Q: What does DFT-r2SCAN give for an O atom (bonded to 2 In and 1 Ga; 1.96 Å from the defect) at interstitial H (charge -1; as a hydroxyl; nearest metals Zn at 2.6 Å, In at 2.8 Å, Ga at 2.9 Å, Ga at 2.9 Å and In at 3.1 Å) in InGaZnO4 (amorphous, low density, 5.53 g/cm³) (remark: not checked against measurements; a learned potential made the glass; it may ionize in a larger cell; metals trap two of the electrons, and in HSE06 such forms are almost never as stable as charge +1; without the cell's charged background, about 0.2 eV higher per unit of positive charge; with the core hole its sign may differ)?
A: The initial-state O 1s binding-energy shift (relative to its element's mean in the defect-free film) is -0.13 eV and the initial-state O 1s binding-energy shift (relative to the same atom without the defect) is 0.25 eV.